At the DFT-PBEsol level, SiF3 (space group No. 225) shows a lowest optical phonon at the zone centre (negative if imaginary) of -49.75 cm⁻¹, a mean electronic relative permittivity of 2.421, a long-wavelength refractive index (mean over directions) of 1.556 and a birefringence (extraordinary less ordinary index) of 0.000. According to DFT-PBEsol, Li2KSbS4 (space group No. 121) ([110]–[001] shear strain: +1.5%) has a lowest optical phonon at the zone centre (negative if imaginary) of 82.16 cm⁻¹, a mean electronic relative permittivity of 4.721 and a long-wavelength refractive index (mean over directions) of 2.173. At the DFT-PBEsol level, ordered Sn0.5Ge0.4Si0.1 (space group No. 44) ([001]–[100] shear strain: +0.75%) shows a lowest optical phonon at the zone centre (negative if imaginary) of 34.01 cm⁻¹. At the MACE-MPA-0 (machine-learned potential) level, MgIr2Sn2 intermetallic (space group No. 164) shows a lowest optical phonon at the zone centre (negative if imaginary) of 72.48 cm⁻¹. At the DFT-PBEsol level, Ga3BP4 (space group No. 115) shows a lowest optical phonon at the zone centre (negative if imaginary) of 86.03 cm⁻¹, a mean lattice thermal conductivity at 300 K of 38.13 W/(m K), a lattice thermal conductivity across the c axis at 300 K of 41.22 W/(m K), a lattice thermal conductivity along the c axis at 300 K of 31.95 W/(m K) and a mean lattice thermal conductivity at 300 K with a single isotope of each element of 40.08 W/(m K). At the DFT-r2SCAN level, Rb2ZnF6 (space group Fm-3m) (on the lattice of Rb2HgF6) shows a lowest optical phonon at the zone centre (negative if imaginary) of 74.64 cm⁻¹. According to DFT-PBEsol, AuAgIn4 (space group P2/m) (on the lattice of AuAgSn4) has a lowest optical phonon at the zone centre (negative if imaginary) of 48.29 cm⁻¹. At the rVV10 level, Zr3MoSTe7 (space group No. 156) shows a lowest optical phonon at the zone centre (negative if imaginary) of 16.81 cm⁻¹. At the DFT-r2SCAN level, cesium mercury iodide (Cs2HgI) (space group No. 63) shows a lowest optical phonon at the zone centre (negative if imaginary) of 11.09 cm⁻¹. According to DFT (LDA), ZrN (space group P-62m) has a lowest optical phonon at the zone centre (negative if imaginary) of 157.6 cm⁻¹. At the SevenNet-0 (machine-learned potential) level, Hf6PtAl2 intermetallic (space group No. 189) (biaxially strained by -2% in the (11-20) plane) shows a lowest optical phonon at the zone centre (negative if imaginary) of 49.08 cm⁻¹. At the DFT-r2SCAN level, Ca2CrN2 (space group C2/m) shows a lowest optical phonon at the zone centre (negative if imaginary) of 144.4 cm⁻¹.